{"formula": "amorphous Al2O3 with 7.2 F per nm²", "case": "Cl atom (bonded to 2 Al of the surface) of reacted HfCl4 (split into Cl3Hf (on F and O) and Cl (on Al)), coverage 0.90 per nm²", "xc": "r²SCAN ΔSCF on r²SCAN+rVV10 geometries", "remark": "not checked against measurements; one small patch, and a learned potential made the glass; the surface is metastable, as it has a lower form; other products may be lower", "Cl 2p3/2 core-level shift with respect to Hf-bound Cl in gaseous HfCl4 [eV]": -0.34, "Cl 2p3/2 BE shift, initial-state part (reference: Cl bonded to Hf in gas-phase HfCl4) [eV]": 0.43, "screening contribution to the Cl 2p3/2 binding energy shift with respect to Cl bound to Hf in gaseous HfCl4 [eV]": -0.77}